SCAN gives Ti2Fe in I4/mmm (remark: doubtful: it includes the strain energy of another functional's geometry) a formation enthalpy of -0.2 eV atom⁻¹.
DFT-PBEsol predicts that ZnAsP in C2 has a formation enthalpy of 0.1 eV atom⁻¹.
DFT-PBEsol predicts that BaNi2Si in R3m has a formation enthalpy of -0.4 eV atom⁻¹.
vdW-DF2 predicts that ordered In0.5Ga0.5Se0.5Te0.5 in R3m has a formation enthalpy of -0.4 eV atom⁻¹.